Within Ziman's formula (on r2SCAN's electron-phonon coupling, with PBEsol's spin-orbit correction), ScZr<sub>3</sub>Os<sub>4</sub> (Im-3m) (spin-orbit: if heavy) is found to have a rise of the phonon-limited resistivity with temperature at 300 K in r2SCAN, with any correction for spin-orbit coupling of 0.367 % per K.

Within Ziman's formula (on r2SCAN's electron-phonon coupling, with PBEsol's spin-orbit correction), PdAgAu<sub>2</sub> (P4/mmm) (spin-orbit: if heavy) is found to have a rise of the phonon-limited resistivity with temperature at 300 K in r2SCAN, with any correction for spin-orbit coupling of 0.347 % per K.

Within Ziman's formula (on r2SCAN's electron-phonon coupling, with PBEsol's spin-orbit correction), AcMg<sub>2</sub>Si<sub>2</sub> (P4/mmm) (spin-orbit: if heavy) is found to have a rise of the phonon-limited resistivity with temperature at 300 K in r2SCAN, with any correction for spin-orbit coupling of 0.378 % per K.

Within Ziman's formula (on r2SCAN's electron-phonon coupling, with PBEsol's spin-orbit correction), Y<sub>5</sub>Bi<sub>4</sub>S (R-3m) (spin-orbit: if heavy) is found to have a rise of the phonon-limited resistivity with temperature at 300 K in r2SCAN, with any correction for spin-orbit coupling of 0.351 % per K.

Within Ziman's formula (on r2SCAN's electron-phonon coupling, with PBEsol's spin-orbit correction), Sc<sub>3</sub>HfN<sub>4</sub> (Pm-3m) (spin-orbit: if heavy) is found to have a rise of the phonon-limited resistivity with temperature at 300 K in r2SCAN, with any correction for spin-orbit coupling of 0.515 % per K.

Mg<sub>8</sub>GeSb (P4mm) (spin-orbit: if heavy) was studied in Ziman's formula (on r2SCAN's electron-phonon coupling, with PBEsol's spin-orbit correction), where its rise of the phonon-limited resistivity with temperature at 300 K in r2SCAN, with any correction for spin-orbit coupling equals 0.368 % per K.

SrZrSb (P4/nmm) (spin-orbit: if heavy) was studied in Ziman's formula (on r2SCAN's electron-phonon coupling, with PBEsol's spin-orbit correction), where its rise of the phonon-limited resistivity with temperature at 300 K in r2SCAN, with any correction for spin-orbit coupling equals 0.355 % per K.

Within Ziman's formula (on r2SCAN's electron-phonon coupling, with PBEsol's spin-orbit correction), W<sub>5</sub>Si<sub>9</sub>P (I4mm) (spin-orbit: if heavy) is found to have a rise of the phonon-limited resistivity with temperature at 300 K in r2SCAN, with any correction for spin-orbit coupling of 0.382 % per K.

WRhPt (Imm2) (spin-orbit: if heavy) was studied in Ziman's formula (on r2SCAN's electron-phonon coupling, with PBEsol's spin-orbit correction), where its rise of the phonon-limited resistivity with temperature at 300 K in r2SCAN, with any correction for spin-orbit coupling equals 0.359 % per K.

Pt3Zn2Ga (Pmmm) (spin-orbit: if heavy) was studied in Ziman's formula (on r2SCAN's electron-phonon coupling, with PBEsol's spin-orbit correction), where its rise of the phonon-limited resistivity with temperature at 300 K in r2SCAN, with any correction for spin-orbit coupling equals 0.345 % per K.

Within Ziman's formula (on r2SCAN's electron-phonon coupling, with PBEsol's spin-orbit correction), OsPtAl<sub>2</sub> (P4/mmm) (spin-orbit: if heavy) is found to have a rise of the phonon-limited resistivity with temperature at 300 K in r2SCAN, with any correction for spin-orbit coupling of 0.390 % per K.

Pd<sub>3</sub>AuBi<sub>8</sub> (R-3) was studied in Ziman's formula (on r2SCAN's electron-phonon coupling, with PBEsol's spin-orbit correction), where its rise of the phonon-limited resistivity with temperature at 300 K in r2SCAN, with any correction for spin-orbit coupling equals 0.340 % per K.

Pt5Zn4Ga (Pmmm) (spin-orbit: if heavy) was studied in Ziman's formula (on r2SCAN's electron-phonon coupling, with PBEsol's spin-orbit correction), where its rise of the phonon-limited resistivity with temperature at 300 K in r2SCAN, with any correction for spin-orbit coupling equals 0.346 % per K.

PdPtCd2 (P4/mmm) (spin-orbit: if heavy) was studied in Ziman's formula (on r2SCAN's electron-phonon coupling, with PBEsol's spin-orbit correction), where its rise of the phonon-limited resistivity with temperature at 300 K in r2SCAN, with any correction for spin-orbit coupling equals 0.345 % per K.

Within Ziman's formula (on r2SCAN's electron-phonon coupling, with PBEsol's spin-orbit correction), CsHf<sub>3</sub>Bi<sub>5</sub> (P6/mmm) (spin-orbit: if heavy) is found to have a rise of the phonon-limited resistivity with temperature at 300 K in r2SCAN, with any correction for spin-orbit coupling of 0.341 % per K.

Within Ziman's formula (on r2SCAN's electron-phonon coupling, with PBEsol's spin-orbit correction), KTlSc<sub>3</sub>Te<sub>6</sub> (C2) (spin-orbit: if heavy) is found to have a rise of the phonon-limited resistivity with temperature at 300 K in r2SCAN, with any correction for spin-orbit coupling of 0.353 % per K.

Within Ziman's formula (on r2SCAN's electron-phonon coupling, with PBEsol's spin-orbit correction), PdAgAu (Cmmm) (spin-orbit: if heavy) is found to have a rise of the phonon-limited resistivity with temperature at 300 K in r2SCAN, with any correction for spin-orbit coupling of 0.349 % per K.

ScHfZrN3 (I4mm) (spin-orbit: if heavy) was studied in Ziman's formula (on r2SCAN's electron-phonon coupling, with PBEsol's spin-orbit correction), where its rise of the phonon-limited resistivity with temperature at 300 K in r2SCAN, with any correction for spin-orbit coupling equals 0.449 % per K.

Hf<sub>2</sub>NbHgB<sub>4</sub> (P-6m2) (spin-orbit: if heavy) was studied in Ziman's formula (on r2SCAN's electron-phonon coupling, with PBEsol's spin-orbit correction), where its rise of the phonon-limited resistivity with temperature at 300 K in r2SCAN, with any correction for spin-orbit coupling equals 0.406 % per K.

InSb-IV (Cmcm) was studied in Ziman's formula (on r2SCAN's electron-phonon coupling, with PBEsol's spin-orbit correction), where its rise of the phonon-limited resistivity with temperature at 300 K in r2SCAN, with any correction for spin-orbit coupling equals 0.340 % per K.

Within Ziman's formula (on r2SCAN's electron-phonon coupling, with PBEsol's spin-orbit correction), Zr<sub>2</sub>Pd<sub>3</sub>Hg (P4mm) is found to have a rise of the phonon-limited resistivity with temperature at 300 K in r2SCAN, with any correction for spin-orbit coupling of 0.351 % per K.

Sc2AsTe (R-3m) was studied in Ziman's formula (on r2SCAN's electron-phonon coupling, with PBEsol's spin-orbit correction), where its rise of the phonon-limited resistivity with temperature at 300 K in r2SCAN, with any correction for spin-orbit coupling equals 0.371 % per K.

ScHfB4 (Immm) (spin-orbit: if heavy) was studied in Ziman's formula (on r2SCAN's electron-phonon coupling, with PBEsol's spin-orbit correction), where its rise of the phonon-limited resistivity with temperature at 300 K in r2SCAN, with any correction for spin-orbit coupling equals 0.535 % per K.

Sc7As4Te3 (R-3m) (spin-orbit: if heavy) was studied in Ziman's formula (on r2SCAN's electron-phonon coupling, with PBEsol's spin-orbit correction), where its rise of the phonon-limited resistivity with temperature at 300 K in r2SCAN, with any correction for spin-orbit coupling equals 0.376 % per K.